DFT results

Q: What does rev-vdW-DF2 give for the band of the Hf-O stretch of O bonded to C and Hf (the lower in wavenumber of 2 such; one mode per cell) at the reacting site after the step O-H* + Hf(OEt)4 → O-Hf(OEt)3* + EtOH on (101)-oriented alpha-cristobalite SiO2 with 4.9 Q3 Si-OH surface sites per nm² (cell covering 1.6 square nanometres) (remark: such values missed their lab check in r2SCAN+rVV10; the product may have lower forms)?
A: The ω_harm is 501 cm⁻¹.